Computed values

PET-OMat-S+D3(BJ) (machine-learned potential) predicts that Rb2TlRhF6 (rubidium thallium rhodium fluoride) (Fm-3m, #225) has a volume of 19 Å³/atom.
r²SCAN predicts that La3Zn2Ga (P4/mmm) has a resistivity times mean free path, ρλ (along c) of 13.40 10⁻¹⁶ Ω m².
GGA-PBEsol predicts that PtAu2 (C2/m) has a lowest optical phonon at the zone centre (negative if imaginary) of 79.08 cm⁻¹.
HSE gives Ag2HgGeTe4 (I-42m) (remark: doubtful: the gap is so narrow that the bands may be inverted) a hole mass (harmonic mean over directions) of 0.079 m_e.
PBEsol+SOC predicts that Rh3Sb (Pm-3m, #221) (ε_biax = +2.4% in the (001) plane, all other strains zero) has a density of states within about 0.2 eV of the Fermi level of 0.651 states/eV per atom, a mean Fermi velocity of 2.979 10⁵ m/s, an energy relative to the unstrained cell of 25.62 meV/atom and a mean in-plane stress, positive in tension of 10.85 GPa.
r²SCAN predicts that ordered AlP0.2Sb0.8 (I-4, #82) (ε_biax = +2.4% in the (001) plane, all other strains zero) has a mean distance to the nearest neighbour of 2.572 Å, a shortest distance from Al to its first shell of neighbours of 2.445 Å and a longest distance from Al to its first shell of neighbours of 2.722 Å.
GGA-PBEsol gives Cs2CuPbF6 (cesium copper lead fluoride) (Fm-3m, #225) (remark: without LO-TO splitting) a top optical phonon of 400 cm-1.
PET-OMAD-S (machine-learned potential) gives As2Bi4GaIn5 (C2, #5) (remark: without LO-TO splitting) a top optical phonon of 204 cm-1.
r²SCAN predicts that Cs2NaAlCl6 (cesium sodium aluminum chloride) (Fm-3m, #225) has a density of 3.220 g/cm³, a mean distance to the nearest neighbour of 2.652 Å, a lattice constant a of 10.29 Å and a mean distance from the Na site to its 6 nearest neighbours of 2.799 Å.
GGA-PBEsol gives PdAu intermetallic (Pmma, #51) a transverse speed of sound in a polycrystal of 1.750 km/s and an elastic Debye temperature of 234.7 K.
HSE gives ordered Mg0.5Zn0.5S (I-42d, #122) a calculated band gap of 4.0 eV.
r²SCAN predicts that RbBa2TaO5 (rubidium barium tantalum oxide) (Immm, #71) has a volume of 18 Å³/atom.
GGA-PBEsol gives La3Ga intermetallic (I4/mmm, #139) an energy of formation of -0.3 eV/atom.
DFT-LDA gives Mn2FeCo3Si6 (manganese iron cobalt silicide) (C2/m, #12) (remark: doubtful: it includes the strain energy of another functional's geometry) an energy of formation of -0.6 eV/atom.
OFR2 predicts that Fe2GaB2 (P2/m) has a volume of 9 Å³/atom.
GGA-PBEsol gives CrTiCoSi (chromium titanium cobalt silicide) (F-43m, #216) a lowest optical phonon at the zone centre (negative if imaginary) of 246.9 cm⁻¹.
r²SCAN predicts that La3MoO6 (lanthanum molybdenum oxide) (R-3, #148) (remark: not the ground state) has a mean electron mass of 1.76 m_e.
DFT-LDA predicts that CaMgAg4 intermetallic (F-43m, #216) has an energy of formation of -0.2 eV/atom.
r²SCAN gives Hg2SnSiBi4 (I-4) an energy of formation of 0.2 eV/atom.
HSE06+D3(BJ) predicts that N2O2S3 (C2/c, #15) has a calculated smallest direct gap of 2.544 eV.
CAM-B3LYP gives monoclinic silver(I) carbonate (remark: doubtful: it relaxed to a cell whose proportions differ from the given one's by over 8%) a calculated band gap of 5.3 eV. Experiment gives Ag2CO3 (P21/m) a band gap of 2.5 eV (monoclinic).
SevenNet-l3i5 (machine-learned potential) gives Cs2SrCdBi2 (P-4m2) a shear modulus (Hill average) of 3.51 GPa, a Young's modulus (Hill average) of 9.32 GPa, an elastic constant C11 of 17.96 GPa, an elastic constant C12 of 6.08 GPa, an elastic constant C13 of 6.12 GPa and an elastic constant C33 of 10.85 GPa.
r²SCAN predicts that CaHO2V (P4/mmm, #123) (remark: not the ground state; doubtful) has a lowest optical phonon at the zone centre (negative if imaginary) of 159.6 cm⁻¹.
r²SCAN0 gives Ba2YAg5S6 (barium yttrium silver sulfide) (C2/m, #12) (ε_biax = +1% in the (010) plane, all other strains zero) a calculated band gap of 3.0 eV.